ωB97M-V//ωB97X-D3(BJ) run on gas-phase electron-impact dissociative ionization e + GaH2(OH) → GaH2⁺ + OH + 2e (remark: not checked against measurements) finished: minimum energy thermochemically required for the reaction at 0 K = 11.52 eV
HSE06 on r2SCAN geometries run on amorphous InGaZnO4 (a-InGaZnO4), Zn atom (neighbours O at 1.89, 1.95 and 1.99 Å; nearest metal Zn at 2.89 Å; 2.05 Å from the defect) at an O vacancy holding one H (charge 0; as H on metal; the missing O was bonded to 1 In, 1 Ga and 1 Zn; nearest metals In at 1.9 Å, Zn at 2.0 Å, Ga at 2.3 Å, In at 2.8 Å and In at 3.5 Å) (remark: not checked against measurements; a learned potential made the glass; it may ionize in a larger cell; the isotropic part lacks core polarization; this form is never the stable one in HSE06) finished: ⁶⁷Zn isotropic hf coupling = 140 MHz, smallest-magnitude principal value of the ⁶⁷Zn hyperfine tensor = 133 MHz, ⁶⁷Zn HFC tensor principal value of intermediate magnitude = 137 MHz, ⁶⁷Zn hyperfine coupling Azz (largest-magnitude principal value) = 152 MHz
RPBE//rev-vdW-DF2 run on elementary step SiH2I2* → SiH2I* + I* on the Si termination of tetragonal MoSi2(112) at 12.1 nm⁻² O precoverage, surface cell area 1.24 nm² (remark: not checked against measurements; the surface itself rearranges; the layer has a lower arrangement that the search missed; may include a further rebuilding of the surface) finished: energy of reaction with all species adsorbed separately = 0.02 eV
a collision-limit estimate on ωB97M(2)//PBE0-D3(BJ) with Lindemann falloff run on gas-phase reaction Al(C2H5)3 → Al(C2H5)2(CH2) + CH3 (remark: not checked against measurements) finished: log k upper limit (base 10, k in s⁻¹) at 300 °C and 100 Pa N2 = -12.5
LAK on r2SCAN geometries run on amorphous indium gallium zinc oxide with an atomic ratio of In:Ga:Zn = 1:3:6, O atom (bonded to 4 Zn; 3.80 Å from the defect) at interstitial H (charge -1; as H on metal; nearest metals Zn at 1.7 Å, Zn at 1.7 Å, Ga at 2.6 Å, Zn at 2.7 Å and Ga at 3.0 Å) (remark: such values missed their lab check; a learned potential made the glass; usually not the lowest form at this charge) finished: ¹⁷O quadrupolar coupling constant C_Q = 2.93 MHz
LC-ωPBE-D3(BJ)/SMD//B3LYP-D4 run on aqueous reaction H11N7Si4 (SMILES N[Si]12N[SiH]3N[SiH](N[SiH](N3)N1)N2) + H3PO4 → H14N7O4PSi4 (SMILES N[SiH]1N[SiH]2N[SiH](N1)N[Si](N)(OP(=O)(O)O)N2), undissociated solutes at 1 mol L⁻¹ in pure water, no explicit solvent molecules (remark: checked against only a few measurements) finished: Gibbs free energy of reaction at 25 °C = -139.6 kJ mol⁻¹
B2GP-PLYP-D3(BJ)//ωB97X-D3(BJ) run on gaseous TeCl, name: tellurium monochloride (remark: not checked against measurements) finished: ionisation energy (vertical) = 8.84 eV, adiabatic IE = 8.81 eV, E(neutral) − E(anion) with both at the neutral equilibrium geometry = 2.11 eV, anion VDE = 2.30 eV
rev-vdW-DF2 on r2SCAN+rVV10 geometries run on non-crystalline HfSiO4, reaction Hf-O + H2 → Hf-H + H-O of one molecule with one Hf-O bond, one representative bond of length 2.07 Å between the attacked Hf (bound to 6 O) and the departing O (bound to 1 Si and 2 Hf, at 100° and 141° to the bond) (remark: barely checked against measurements; a learned potential made the glass; probably about 0.2 eV too low, to judge by coupled cluster on molecules; the search is unsure in glasses with a metal; the attacked bond doesn't fully break) finished: ΔE‡ (relative to the separated gas molecule and glass) = 1.95 eV, activation energy relative to the molecule's lowest-energy state next to the bond = 1.71 eV
transition-state theory on optB88-vdW//r2SCAN+rVV10 run on bare Cu(111) slab, reaction Ru(EtCp)(NC4H4) → C11H12NRu* + H* (by C-H scission; Ru(EtCp)(NC4H4) = (ethylcyclopentadienyl)(pyrrolyl)ruthenium), 0.88 nm² slab cell, gas phase at 10 Pa (remark: r2SCAN+rVV10 missed its lab check on sticking probabilities; a lower, reacted state exists; assumes that the H is carried off; crowded by its periodic images; with estimated vibrations) finished: log₁₀ of the net reaction rate per surface site (s⁻¹) at 150 °C, side reactions ignored = -6.9, log₁₀ of the net reaction rate per surface site (s⁻¹) at 250 °C, side reactions ignored = -3.5, log₁₀ of the net reaction rate per surface site (s⁻¹) at 350 °C, side reactions ignored = -2.9, log₁₀ of the net reaction rate per surface site (s⁻¹) at 450 °C, side reactions ignored = -2.5
ωB97M-V//ωB97X-D3(BJ) run on gaseous SiH(OEt)3, name: triethoxysilane finished: proportion of O 2p character in the vertically ionised molecular orbital = 73 %, proportion of C 2p character in the vertically ionised molecular orbital = 16 %, proportion of H 1s character in the vertically ionised molecular orbital = 8 %, r_rms of the orbital vacated on vertical ionisation = 2.1 angstrom
PBEsol run on surface-hydroxylated α-Al2O3(0001) with bridge-bonded OH at an areal density of 15.3 nm⁻², band of the bend of CH bonded to two C and Hf (mixed with the C-C stretch of CH bonded to two C and Hf; the 4th highest in wavenumber of 8 such; 3 modes per cell) at the reacting site after the step O-H* + Hf(MeCp)2Me(OMe) → O-Hf(MeCp)2(OMe)* + CH4, cell area 1.4 nm² (remark: not checked against measurements; the product may have lower forms) finished: IR intensity per cell with the field normal to the surface = 4.7 km/mol
r2SCAN on HSE06 geometries run on α-quartz silica, Au(i) center, charge 0, spin 1/2, about C1 symmetry, nucleus: O with 2 Si at 1.62 to 1.63 Å, 2.65 Å from the atom with the most spin (remark: this charge is never the stable one; in a test radical the isotropic part was over 25% off the all-electron value) finished: ¹⁷O isotropic hyperfine coupling constant = -18.2 MHz, axial component of the ¹⁷O hyperfine tensor, (A∥ − A_iso)/2 = -2.39 MHz
r2SCAN+rVV10 run on clean m-HfO2(-111), O atom (bonded to H and C, and to Hf of the surface; donating an H bond to O) of intact adsorbed MeOH, surface concentration Γ = 0.76 nm⁻² finished: length of the O–H bond = 1.06 angstrom, length of the O–C bond = 1.43 angstrom, d(O–Hf_surf) = 2.22 angstrom, d(H···O) of the donated H-bond = 1.45 angstrom, vertical distance above the highest heavy atom of the adsorbate-free surface = 0.7 angstrom
HSE06 on r2SCAN+rVV10 geometries run on t-phase (P42/nmc) Hf0.5Zr0.5O2 with Gd and Sc dopants on 6.25% and 6.25% of the cation sites and compensating vacancies on 3.12% of the O sublattice, zero pressure, one Hf14Zr14Gd2Sc2O62 SQS (remark: the same calculation in r2SCAN+rVV10 missed its lab check; the polar phase is strongly distorted) finished: E − E_Pca2_1 = -0.1 meV per formula unit
a collision-limit estimate on PBE0-D3(BJ) run on gas-phase reaction ZnCpCl → ZnCp + Cl (remark: not checked against measurements) finished: log10 of the upper-bound first-order rate constant (s⁻¹) in the high-pressure limit at 200 °C = -29.5, log10 of the upper-bound first-order rate constant (s⁻¹) in the high-pressure limit at 300 °C = -21.4, log10 of the upper-bound first-order rate constant (s⁻¹) in the high-pressure limit at 400 °C = -15.7
ωB97X-D3(BJ) run on gaseous InH3(NHMe2)⁻, doublet, in loosely held pieces, anion of: (dimethylamine)trihydridoindium (remark: the ion is at best metastable) finished: energy of zero-point vibrations = 2.975 eV